* hydroxylated (0001) surface of α-Al2O3 with a bridging OH density of 15.3 nm⁻², surface Al atom (bonded to 5 O; 1.4 Å below the adsorbate-free surface's top heavy atom) beside intact adsorbed MoF6, surface concentration Γ = 0.73 nm⁻²: HSE06 ΔSCF on r2SCAN+rVV10 geometries (remark: its lab check passed, but had no case like this; its calibration, in a metal, may not carry over; a bond of the surface opens) Al 2p3/2 binding energy (referenced to the vacuum level of the adsorbate-free surface, calibrated to one measured line) 77.92 eV